Computed values

| formula | symmetry | functional | remark | highest optical phonon frequency at Γ [1/cm] |
|---|---|---|---|---|
| ZrTiTa4Mo6 | C2/m | DFT-PBEsol | without LO-TO splitting | 255 |
| YPd2Sn | Fm-3m | hybrid DFT (HSE06) | without LO-TO splitting | 170 |